Computed values

Cu6TaVTe8 (space group P-4m2), +2% biaxial strain in the (110) plane; HSE; effective mass of electrons 1.59 mₑ
ZrGeO4 (space group P4/nbm); GGA-PBEsol; effective mass of electrons 1.01 mₑ
C<sub>32</sub>H<sub>30</sub>O<sub>8</sub>S<sub>2</sub> (space group P-1), at 1.5 GPa; rVV10 (remark: doubtful); effective mass of electrons 3.66 mₑ
KMgBiI<sub>6</sub> (potassium magnesium bismuth iodide) (space group P312); r2SCAN+rVV10; effective mass of electrons 0.88 mₑ
SnZrO3 (space group Amm2), -0.5% biaxial strain in the (010) plane; GGA-PBEsol; effective mass of electrons 0.35 mₑ
Sr3In3Ge2TaO14 (space group P321); GGA-PBEsol; effective mass of electrons 0.39 mₑ
Mo<sub>3</sub>WS<sub>6</sub>Se<sub>2</sub> (space group Imm2), at 2 GPa; rev-vdW-DF2 (remark: doubtful); effective mass of electrons 0.55 mₑ
Ta<sub>3</sub>NbO<sub>10</sub> (tantalum niobium oxide) (space group Cm), -1.6% biaxial strain in the (001) plane; r²SCAN; effective mass of electrons 0.76 mₑ
Sn<sub>2</sub>ZrS<sub>4</sub>Se<sub>2</sub> (space group Cm), +1.6% uniaxial strain along [010]; r2SCAN+D3(BJ); effective mass of electrons 0.63 mₑ
ZnMn<sub>2</sub>TiO<sub>6</sub> (zinc manganese titanium oxide) (space group R3), +1.5% biaxial strain in the (0001) plane, other dimensions held; r²SCAN (remark: doubtful); effective mass of electrons 2.34 mₑ
Tl<sub>2</sub>GeSe<sub>3</sub> (space group P-1), +1.5% biaxial strain in the (001) plane, other dimensions held; HSE (remark: doubtful); effective mass of electrons 0.44 mₑ
ZnSnSeTe (space group P6<sub>3</sub>mc); DFT-LDA; effective mass of electrons 0.08 mₑ
MnBaSb<sub>2</sub>O<sub>8</sub> (space group C2/m); GGA-PBEsol (remark: doubtful); effective mass of electrons 1.10 mₑ
zinc diphosphide (space group Pna2<sub>1</sub>), at 5 GPa; HSE; effective mass of electrons 0.45 mₑ
C2H6Zn (space group P21/c); HSE06+D3; effective mass of electrons 0.62 mₑ
C3H6N10O3 (space group P1), at 4 GPa; optB88-vdW (remark: doubtful); effective mass of electrons 4.75 mₑ